Simulation summary

According to HSE06+D3, Ag2BeSnTe4 (I-4) has a volume of 29 Å³ per atom.
According to r²SCAN, BaCu (P63/mmc) has a volume of 36 Å³ per atom.
According to GGA-PBEsol, Ba5Tl3 (P63/mcm) has a volume of 42 Å³ per atom.
According to r²SCAN, LaYTc2O10 (P-4m2) has a volume of 17 Å³ per atom.
According to r²SCAN, Li2CuSb (P63/mmc) has a volume of 18 Å³ per atom.
At the HSE level, Sc2RuGe (F-43m) shows a volume of 16 Å³ per atom.
According to r²SCAN, CrTiN2 (R-3m) has a volume of 9 Å³ per atom.
According to r²SCAN, Cd3Ga2As2Se2S (Cm) has a volume of 25 Å³ per atom.